Simulation summary

a-InGaZnO4 (cooling rate 3 K/ps), In atom (with a share of the trapped electrons; neighbours O at 2.27, 2.30, 2.35, 2.44 and 2.51 Å; H at 2.03 Å; nearest metal Ga at 2.73 Å; 1.74 Å from the defect) at an O vacancy holding one H (charge -1; as H on metal; the missing O was bonded to 2 In and 1 Ga; nearest metals Ga at 1.7 Å, In at 1.8 Å, In at 2.2 Å, Ga at 3.3 Å and Zn at 3.5 Å) / LAK on r2SCAN geometries (remark: such values missed their lab check, which had only other elements; a learned potential made the glass; it may ionize in a larger cell; metals trap two of the electrons, and in HSE06 such forms are almost never as stable as charge +1) / ¹¹⁵In quadrupolar coupling constant C_Q: -251 MHz / η_Q: 0.84